DFT results

## bare, unpassivated (0001) surface of the α polymorph of Al2O3, Si atom (bonded to 2 H and 2 Cl) of intact adsorbed SiH2Cl2, areal coverage of 0.73 per square nanometer
HSE06 ΔSCF on r2SCAN+rVV10 geometries results
remark: not checked against measurements; at best metastable, as a reacted form is lower
core-level Si 2p3/2 binding-energy shift (relative to Si bonded to 2 H and 2 Cl in gaseous SiH2Cl2): -0.19 eV